Calculated properties

With r2SCAN+rVV10, we obtain for rhombohedral SrSn$_2$P$_2$ in R-3m a permittivity at 633 nm (ε1) of 15 and a permittivity at 633 nm (ε2) of 12. Calculations on cubic SrCa$_3$Cu in Pm-3m with r2SCAN yield a permittivity at 633 nm (ε1) of -8.6 and a permittivity at 633 nm (ε2) of 7.0. Calculations on tetragonal ErMn$_{12}$ in I-4m2 with r2SCAN yield a permittivity at 633 nm (ε1) of 2.1 and a permittivity at 633 nm (ε2) of 17. With r2SCAN, we obtain for hexagonal LaNi$_4$Al in P-6m2 a permittivity at 633 nm (ε1) of -5.6 and a permittivity at 633 nm (ε2) of 20. With r2SCAN, we obtain for orthorhombic Ni$_3$As$_2$ in Ibam a permittivity at 633 nm (ε1) of -4.1 and a permittivity at 633 nm (ε2) of 23. Calculations on tetragonal RuRh$_3$In$_4$ in P4/mmm with r2SCAN yield a permittivity at 633 nm (ε1) of 0.45 and a permittivity at 633 nm (ε2) of 16. Calculations on LaSc2Zn in P4/mmm with r2SCAN yield a permittivity at 633 nm (ε1) of -1.6 and a permittivity at 633 nm (ε2) of 20. Calculations on hexagonal BaRh$_6$SiSb$_3$ in P-6m2 with r2SCAN yield a permittivity at 633 nm (ε1) of 4.0 and a permittivity at 633 nm (ε2) of 21. Calculations on Pd3Cu in I4/mmm with r2SCAN yield a permittivity at 633 nm (ε1) of -13 and a permittivity at 633 nm (ε2) of 19. Calculations on tetragonal AgIn$_2$GaSn in P4/nmm with r2SCAN yield a permittivity at 633 nm (ε1) of -40 and a permittivity at 633 nm (ε2) of 21. Calculations on Mg5CuZn in P4/mmm with r2SCAN yield a permittivity at 633 nm (ε1) of -21 and a permittivity at 633 nm (ε2) of 26. With r2SCAN, we obtain for tetragonal Li$_3$Mg$_4$Cu in P4/mmm a permittivity at 633 nm (ε1) of -20 and a permittivity at 633 nm (ε2) of 18. Calculations on orthorhombic Ti$_5$Nb$_5$Si$_6$ in Amm2 with r2SCAN yield a permittivity at 633 nm (ε1) of 3.8 and a permittivity at 633 nm (ε2) of 27. Calculations on MgCuAu2 in Fm-3m, #225 with r2SCAN yield a permittivity at 633 nm (ε1) of -14 and a permittivity at 633 nm (ε2) of 6.5. Calculations on La4AsPS2 in P2/m with r2SCAN+rVV10 yield a permittivity at 633 nm (ε1) of 4.8 and a permittivity at 633 nm (ε2) of 0.94. With r2SCAN, we obtain for tetragonal MnFe$_2$Rh in I-4m2 a permittivity at 633 nm (ε1) of -0.62 and a permittivity at 633 nm (ε2) of 30. Calculations on orthorhombic Nb$_3$Ni$_3$Rh$_2$ in Pmmm with r2SCAN yield a permittivity at 633 nm (ε1) of -1.6 and a permittivity at 633 nm (ε2) of 37. With r2SCAN+rVV10, we obtain for SeBr2Cl3F6 in C2/m a permittivity at 633 nm (ε1) of -2.2 and a permittivity at 633 nm (ε2) of 2.9. With r2SCAN, we obtain for cubic Zr$_2$Mo in Fd-3m a permittivity at 633 nm (ε1) of -9.0 and a permittivity at 633 nm (ε2) of 33. With r2SCAN, we obtain for orthorhombic ScNbRu$_2$ in Pmma a permittivity at 633 nm (ε1) of 10 and a permittivity at 633 nm (ε2) of 34. With r2SCAN, we obtain for trigonal ordered Sr$_{0.5}$Ca$_{0.5}$MgSi in P-3m1 a permittivity at 633 nm (ε1) of 15 and a permittivity at 633 nm (ε2) of 26. With r2SCAN, we obtain for hexagonal NbPdS$_2$ in P6$_3$/mmc a permittivity at 633 nm (ε1) of 4.4 and a permittivity at 633 nm (ε2) of 9.0. With r2SCAN, we obtain for Zr in Fm-3m a permittivity at 633 nm (ε1) of -5.5 and a permittivity at 633 nm (ε2) of 18. With r2SCAN, we obtain for tetragonal Ti$_8$NiRh$_3$ in P4/mmm a permittivity at 633 nm (ε1) of 4.1 and a permittivity at 633 nm (ε2) of 33. Calculations on orthorhombic Zr$_3$TlS in Cmcm with r2SCAN yield a permittivity at 633 nm (ε1) of 1.4 and a permittivity at 633 nm (ε2) of 19. With r2SCAN, we obtain for monoclinic La$_3$Y$_2$TaN$_6$ in C2/m a permittivity at 633 nm (ε1) of 3.8 and a permittivity at 633 nm (ε2) of 1.6. Calculations on orthorhombic MgPdAu$_6$ in Fmmm with r2SCAN yield a permittivity at 633 nm (ε1) of -7.9 and a permittivity at 633 nm (ε2) of 8.6. Calculations on Y3Cu6Ga5 in Immm with r2SCAN yield a permittivity at 633 nm (ε1) of -4.9 and a permittivity at 633 nm (ε2) of 16. Calculations on orthorhombic ZrMoGa in Imma with r2SCAN yield a permittivity at 633 nm (ε1) of -2.6 and a permittivity at 633 nm (ε2) of 27. With r2SCAN, we obtain for tetragonal MgZn$_4$Ga$_4$ in I4/mmm a permittivity at 633 nm (ε1) of -34 and a permittivity at 633 nm (ε2) of 29. Calculations on tetragonal Ca$_2$Au$_5$Ge$_2$ in P4/mmm with r2SCAN yield a permittivity at 633 nm (ε1) of -6.4 and a permittivity at 633 nm (ε2) of 14. Calculations on monoclinic PtCu$_2$Au$_8$ in C2/m with r2SCAN yield a permittivity at 633 nm (ε1) of -8.1 and a permittivity at 633 nm (ε2) of 11.